First-principles data

[r²SCAN ΔSCF] zinc-blende GaAs in F-43m, Cu on Ga's site next to interstitial Li, charge -1, atom: Cu with 4 As at 2.32 to 2.42 Å and 1 Li at 2.38 Å, part of the defect (remark: such values missed their lab check, which had only other elements; one k-point can split like atoms by about 0.3 eV): ΔEB(Cu 2p) relative to Cu_Ga (q = -2) = 0.49 eV, Cu 2p BE shift due to initial-state effects, relative to the Cu-on-Ga defect at q = -2 = 0.40 eV, final-state relaxation contribution to the Cu 2p BE shift (reference: Cu on the Ga sublattice at charge -2) = 0.09 eV